First-principles data

Calculations on InAl3Se4 (space group P63mc) with HSE06+D3(BJ) yield an E$_{form}$ of -0.72 eV per atom. With PET-OMat-S (machine-learned potential), we obtain for Pb4Hg3S6Se (space group R3m) (at 1 GPa) an average volume per atom of 31.6 Å³/atom.